DFT results

Task: estimate the rev-vdW-DF2 result for c-C(CH$_{2}$CH$_{3}$)(SiCl)CHCHCHCH on NiSi(111) with mixed Ni/Si termination (remark: the surface itself rearranges; some starts fell apart, so it may be short-lived).
Answer: d(Si_ads–Ni_surf), shortest 2.37 angstrom, shortest silicon-silicon bond from adsorbate to surface 2.40 angstrom, d(C_ads–Si_surf), shortest 1.94 angstrom, longest C-C bond length in the adsorbate 1.55 angstrom, internal C-Si bond length of the adsorbate 1.96 angstrom and internal Si-Cl bond length of the adsorbate 2.15 angstrom